Formula, Symmetry, System, Theory, Remark, Result
orthorhombic Ni7Co3, Amm2, -1% uniaxial strain along [100], PET-OMat-S (machine-learned potential), -, E_strained − E_unstrained 0.527 meV/atom; uniaxial stress σ (positive in tension) -1.554 GPa
AgZnTe2, I-42d, -1.5% uniaxial strain along [110], PET-OMat-S (machine-learned potential), -, E_strained − E_unstrained 0.389 meV/atom; uniaxial stress σ (positive in tension) -0.241 GPa
monoclinic HgAg2SiS3Te, Cm, +2% biaxial strain in the (010) plane, PBEsol, -, E_strained − E_unstrained 5.191 meV/atom; ⟨σ_∥⟩ (tension positive) 1.792 GPa
orthorhombic Ni4PdPtRu2, Pmm2, +1% biaxial strain in the (010) plane, PET-OMAD-S (machine-learned potential), -, E_strained − E_unstrained 2.291 meV/atom; ⟨σ_∥⟩ (tension positive) 2.940 GPa
rhombohedral MoWSi3C5, R3m, -3% biaxial strain in the (0001) plane, MACE-MPA-0 (machine-learned potential), -, E_strained − E_unstrained 23.08 meV/atom; ⟨σ_∥⟩ (tension positive) -11.63 GPa
monoclinic BiSb3S2Se2Te2, Pm, -1.2% uniaxial strain along [100], PET-MAD-S 1.6+D3(BJ) (machine-learned potential), -, E_strained − E_unstrained 0.642 meV/atom; uniaxial stress σ (positive in tension) -0.588 GPa
Fe2P-type Pd2Si, -, "+2% biaxial strain in the (10-10) plane, other dimensions held", PET-OMAD-S (machine-learned potential), -, E_strained − E_unstrained 12.66 meV/atom; ⟨σ_∥⟩ (tension positive) 6.987 GPa
monoclinic Mn5Li7O12, P2/m, "-3% biaxial strain in the (100) plane, other dimensions held", PBEsol, doubtful, E_strained − E_unstrained 16.31 meV/atom
spinel Rh2CuSe4, -, -1.5% biaxial strain in the (100) plane, MACE-MPA-0 (machine-learned potential), -, E_strained − E_unstrained 3.671 meV/atom; ⟨σ_∥⟩ (tension positive) -1.964 GPa
monoclinic ScYSe2O6F2, Pm, -0.8% biaxial strain in the (010) plane, r2SCAN, -, E_strained − E_unstrained 1.397 meV/atom; ⟨σ_∥⟩ (tension positive) -1.400 GPa
rhombohedral Sb8S9, R-3m, -2.4% uniaxial strain along [1-100], rev-vdW-DF2, -, E_strained − E_unstrained 3.048 meV/atom; uniaxial stress σ (positive in tension) -1.594 GPa
sanmartinite (WZnO4), -, -1% uniaxial strain along [001], PBEsol, -, E_strained − E_unstrained 0.754 meV/atom; uniaxial stress σ (positive in tension) -2.039 GPa